Calculated properties

## Nb<sub>2</sub>FeRuSb<sub>2</sub> (Pm, monoclinic)
r2SCAN results
C46: -11.1 GPa

## C12H12AgK5N2O22S4 (P-1)
r²SCAN+rVV10 results
C24: 3.6 GPa
C25: 2.1 GPa
C26: -7.9 GPa
C34: -2.5 GPa
C35: 2.9 GPa
C36: -1.6 GPa

## Ga2AlTe3 (C2/m)
r²SCAN+rVV10 results
C44: 12.8 GPa
C55: 10.7 GPa
C66: 16.7 GPa
C15: 4.7 GPa
C25: 5.2 GPa
C35: 9.6 GPa

## Dy<sub>3</sub>Si<sub>2</sub>O<sub>6</sub>Cl<sub>5</sub> (C2/m, monoclinic)
r2SCAN results
C44: 18.0 GPa
C55: 41.9 GPa
C66: 16.3 GPa
C15: -1.1 GPa
C25: -2.3 GPa
C35: 0.8 GPa

## CuAu2Sn4 (C2/m)
r2SCAN results
C44: 16.1 GPa
C55: 23.1 GPa
C66: 44.9 GPa
C15: 2.5 GPa
C25: -5.6 GPa
C35: 9.8 GPa

## farringtonite-type MgCo<sub>2</sub>(PO<sub>4</sub>)<sub>2</sub>
r²SCAN+U results
C44: 44.4 GPa
C55: 34.4 GPa
C66: 35.0 GPa
C15: -3.3 GPa
C25: 4.9 GPa
C35: -14.2 GPa

## CoPS (Pca21)
r2SCAN results
C11: 394 GPa
C12: 40.5 GPa
C13: 43.0 GPa
C22: 390 GPa
C23: 39.0 GPa
C33: 398 GPa

## Cs<sub>2</sub>K<sub>2</sub>TeO<sub>5</sub> (P4<sub>2</sub>/mnm, tetragonal)
r2SCAN results
C11: 58.0 GPa
C12: 25.4 GPa
C13: 28.0 GPa
C33: 97.4 GPa
C44: 21.6 GPa
C66: 9.9 GPa

## Sc<sub>2</sub>Hf (C2/m, monoclinic)
r2SCAN results
C11: 120 GPa
C12: 38.0 GPa
C13: 40.6 GPa
C22: 141 GPa
C23: 44.2 GPa
C33: 136 GPa

## LaCo<sub>2</sub>GaN (Cmcm, orthorhombic)
r2SCAN results
C11: 202 GPa
C12: 74.4 GPa
C13: 110 GPa
C22: 209 GPa
C23: 59.5 GPa
C33: 191 GPa

## Y2Co3Ru (R-3m)
r2SCAN results
C11: 170 GPa
C12: 103 GPa
C13: 100 GPa
C33: 201 GPa
C44: 15.2 GPa
C14: 23.3 GPa

## Ba<sub>3</sub>(BO<sub>3</sub>)<sub>2</sub> (barium orthoborate) (C2/m, monoclinic)
r2SCAN results
C11: 157 GPa
C12: 43.6 GPa
C13: 40.8 GPa
C22: 144 GPa
C23: 52.7 GPa
C33: 54.2 GPa

## Ag<sub>2</sub>Au<sub>5</sub>Zn (I4/mmm, tetragonal)
r2SCAN results
C11: 155 GPa
C12: 125 GPa
C13: 125 GPa
C33: 160 GPa
C44: 34.6 GPa
C66: 31.8 GPa

## Y<sub>3</sub>Zn<sub>4</sub>Si<sub>4</sub> (Immm, orthorhombic)
r2SCAN results
C44: 62.9 GPa
C55: 67.4 GPa
C66: 61.4 GPa

## Ta<sub>4</sub>Pd<sub>3</sub>Te<sub>16</sub> (C2/m, monoclinic)
r²SCAN+rVV10 results
C11: 59.2 GPa
C12: 29.8 GPa
C13: 34.7 GPa
C22: 107 GPa
C23: 20.6 GPa
C33: 42.3 GPa

## Ag<sub>7</sub>ScF<sub>12</sub> (R-3, rhombohedral)
r2SCAN results
C15: -0.8 GPa